An O atom (neighbours Ga at 2.03 Å (which has 5 O), In at 2.04 Å (4 O), In at 2.22 Å (6 O); 2.34 Å from the defect) at an O vacancy (charge +2; the missing O was bonded to 2 In and 1 Ga; nearest metals In at 2.3 Å, In at 2.5 Å, Ga at 3.0 Å, In at 3.2 Å and Ga at 3.4 Å) in glassy InGaZnO₄ (spectrum broadened by 1 eV, photon energies calibrated using the experimental ZnO peak) was studied in r²SCAN with half a core hole (remark: not checked against measurements; a learned potential made the glass), where its O K-edge XAS peak cross-section (1st of 4 peaks) equals 0.85 Mb, its X-ray absorption cross-section σ at the 2nd of 4 O K-edge peaks equals 1.03 Mb, its photoabsorption cross-section σ at the 3rd of 4 O K-edge peaks equals 0.80 Mb and its absolute height of the 4th of 4 oxygen K-edge XAS peaks equals 0.76 Mb.